gaseous IrHF3, name: trifluorohydridoiridium by G0W0@ωB97X-D3(BJ)//ωB97X-D3(BJ) (remark: not checked against measurements) -> binding energy of the occupied level numbered 7 from the HOMO, degenerate sets counted once 15.3 eV, binding energy of the occupied level numbered 8 from the HOMO, degenerate sets counted once 15.6 eV, binding energy of the occupied level numbered 9 from the HOMO, degenerate sets counted once 15.7 eV, binding energy of the occupied level numbered 10 from the HOMO, degenerate sets counted once 15.7 eV, binding energy of the occupied level numbered 11 from the HOMO, degenerate sets counted once 16.1 eV, binding energy of the occupied level numbered 12 from the HOMO, degenerate sets counted once 16.5 eV
monoclinic HfO2, W-for-Hf substitution adjacent to an O vacancy (W_Hf–V_O), charge +2, spin 1, on the O site with 3 Hf at a mean 2.08 Å, about C1 symmetry, nucleus: O with 1 W at 2.02 Å and 3 Hf at 2.19 to 2.32 Å, 2.02 Å from the atom with the most spin by DD-PBE0 on HSE06 geometries -> ¹⁷O hyperfine coupling (Axx + Ayy + Azz)/3 -4.16 MHz, electron–nuclear dipolar coupling constant T for ¹⁷O (A∥ = A_iso + 2T) 2.77 MHz, ¹⁷O quadrupolar coupling constant CQ -2.68 MHz, net spin within the atom's Voronoi cell 0.071 electrons